Simulation summary

## electron-impact fragmentation of CoCl₂(C₂H₄) gas into the anion CoCl₂⁻ and the cation C₂H₄⁺
B2GP-PLYP-D3(BJ)//ωB97X-D3(BJ) results
remark: not checked against measurements; spin-contaminated
thermochemical threshold at 0 K: 8.11 eV